DFT results

At the r2SCAN-D4//ωB97X-D3(BJ) level, the gas-phase ion-pair formation e⁻ + PtMe(cod) → Pt(cod)⁺ + CH3⁻ + e⁻ (cod: 1,5-cyclooctadiene) (remark: not checked against measurements) shows a 0 K thermochemical limit for the reaction of 8.72 eV. At the ωB97M-V//ωB97X-D3(BJ) level, the gas-phase dissociative electron attachment e⁻ + SnMe(OH)2 → SnMe(OH)⁻ + OH (remark: not checked against measurements) shows a 0 K thermochemical limit for the reaction of 1.82 eV.